DFT results

Within r2SCAN+rVV10//rev-vdW-DF2, the dissociation of adsorbed CH3NC(CH3)NCH into adsorbed CH3NC(CH3)NC and H on the Al/Rh-terminated RhAl(110) surface (remark: not checked against measurements) is found to have a reaction energy (each species adsorbed separately) of 0.00 eV.
Within PBE0-D3(BJ) on r2SCAN+rVV10 geometries, the reaction B-O + H2O → B-OH + H-O of one molecule with one B-O bond in BPSG with an atomic ratio B:P:Si = 3:2:14 (modeled as Si28B6P4O75) (one scissile bond (1.36 Å, chosen for a low TS), attacked B center bound to 3 O, leaving-group O to 1 B and 1 Si at 160° to the scissile bond) (remark: the same calculation in r2SCAN+rVV10 missed its lab check on reaction energies; the glass is a bond-switching model) is found to have a reaction energy (from the free gas and the empty glass, negative if favourable) of -0.64 eV.
Within HSE06-D3(BJ)//r2SCAN+rVV10, the reaction [C6H6N]* + HfCl4 → Cl* + [C6H6N]HfCl3 at a full inhibitor layer of aniline (bound by aniline + OH* → C6H6N* + H2O; 4.3 per nm²), less one molecule per cell, on amorphous InGaZnO4 surface bearing 6.9 OH groups per nm² (A = 1.16 nm² per cell) (remark: not checked against measurements; one patch of a glass that a learned potential made; the separated products may be too high; the slab has a lower form) is found to have a reaction energy (from the separated reactants to the separated products) of 0.50 eV.
the reaction cyclo[C(CH3)CH2CH2CHCH]* → MeCpH* + H* on Ir(211) (MeCpH: 1-methylcyclopentadiene) was studied in RPBE//rev-vdW-DF2 (remark: not checked against measurements), where its reaction energy (each species adsorbed separately) equals -0.60 eV.
Within RPBE//r2SCAN+rVV10, the etch step *WOCl2 + *Cl → WOCl3(g) (the W is an adatom, and takes Cl from the terrace) on W(110) with a terrace Cl coverage of 0.9 nm⁻² (surface area of 1.13 nm² per cell) (remark: not checked against measurements; the open-shell product is less sure) is found to have a reaction energy (to the separated products) of 3.70 eV, a desorption energy of the gaseous product of 2.60 eV and a desorption energy of the gaseous product (from its lowest adsorbed form found) of 2.87 eV.
Within rev-vdW-DF2, I2* → 2 I* on Si-terminated IrSi(011) (b < a < c setting) (remark: not checked against measurements) is found to have a reaction energy (each species adsorbed separately) of -1.74 eV.
Within r2SCAN+rVV10, the reaction MoO2Cl2 → MoO2Cl* + Cl* (dissociative adsorption) on adsorbate-free Mo(110) (A = 1.12 nm² per surface cell) (remark: not checked against measurements; other bonds change too) is found to have a reaction energy (from the separated reactants to the product) of -4.93 eV.
Within optB88-vdW//rev-vdW-DF2, the dissociation of adsorbed Al(CH2CHCH2)I into adsorbed Al(CH2CHCH2) and I on the Al/Ni-terminated NiAl(110) surface (remark: this method puts whole depositions too far uphill) is found to have a reaction energy (each species adsorbed separately) of 0.11 eV.
Within rev-vdW-DF2, the reaction CoH(PF2)(PF3)2* → Co(PF2)(PF3)2* + H* on Al/Co-terminated CoAl(110) (remark: this method puts whole depositions too far uphill; the program warned about an electronic state) is found to have a reaction energy (each species adsorbed separately) of -0.19 eV.
the reaction TiCl* → Ti* + Cl* on Si-terminated C54-TiSi2(111) precovered with 8.8 Si per nm² (in-plane cell area 1.36 nm²) was studied in rev-vdW-DF2 (remark: this method puts whole depositions too far uphill), where its reaction energy (each species adsorbed separately) equals 0.84 eV.
Within rev-vdW-DF2, the splitting of surface-bound PH into surface-bound H and P atoms on (10-11)-oriented, Si-terminated hexagonal MoSi2 (remark: not checked against measurements) is found to have a reaction energy (each species adsorbed separately) of -0.69 eV.
The reaction MoCl5 → MoCl4* + Cl* at a full inhibitor layer of butylsilane (bound by SiH3(nBu) + H* → SiC4H11* + H2; 2.7 per nm²) on amorphous Al2O3 surface bearing 7.2 OH groups per nm² (A = 1.11 nm² per cell) was studied in rev-vdW-DF2//r2SCAN+rVV10 (remark: not checked against measurements; one patch of a glass that a learned potential made; the slab has a lower form), where its reaction energy (from the separated reactants to the adsorbed products) equals -0.61 eV.
Within r2SCAN+rVV10, the reaction O-[C3H9Si]* + Ru(EtCp)2 → O-Ru(EtCp)* + [C3H9Si]EtCp (Ru(EtCp)2 = bis(ethylcyclopentadienyl)ruthenium) at a full inhibitor layer of (dimethylamino)trimethylsilane (bound by SiMe3(NMe2) + H* → SiC3H9* + C2H7N; 2.5 per nm²), less one molecule per cell, on α-cristobalite SiO2(101) surface with a single-silanol density of 4.9 nm⁻² (A = 1.63 nm² per cell) (remark: not checked against measurements) is found to have a reaction energy (from the separated reactants to the adsorbed products) of 2.47 eV.
The reaction H* + H* → H2(g) (recombinative desorption) at two bonded surface atoms (Ga-H and N-H) on otherwise unpassivated Al0.25Ga0.75N(10-10) surface (A = 1.29 nm² per surface cell) was studied in rev-vdW-DF2//r2SCAN+rVV10 (remark: not checked against measurements; one random arrangement of the alloy), where its reaction energy (to the separated products) equals 1.79 eV, its reaction energy (to the adsorbed products, before desorption) equals 1.67 eV and its desorption energy of the gaseous product equals 0.11 eV.
Within optB88-vdW//r2SCAN+rVV10, the reaction Si(OH)(OtBu)3 → C12H27O4Si* + H* (by O-H scission; Si(OH)(OtBu)3 = tris(tert-butoxy)(hydroxy)silane) on bare Ru(0001) (1.01 nm² cell) (remark: not checked against measurements) is found to have a reaction energy (from the separated reactants to the adsorbed products, with the surface annealed) of -2.47 eV.
The reaction H* + H* → H2(g) (recombinative desorption) at neighbouring atoms of two dimers in one row (Si-H and Si-H) on Si(001)-(2×1), otherwise clean, 1 subsurface Ga atom under the site (A = 2.36 nm² per surface cell) was studied in HSE06-D3(BJ)//r2SCAN+rVV10 (remark: not checked against measurements; a bare dimer is flat rather than buckled in some state), where its reaction energy (to the adsorbed products, before desorption) equals 2.04 eV.